When Fe7Ni5 (space group Pmm2, #25) is calculated with GGA-PBEsol, the density of states within about 0.4 eV of the Fermi level is 1.075 states/eV per atom, the spin polarisation near the Fermi level is -29.14 % and the largest spin moment on one atom is 2.584 μB.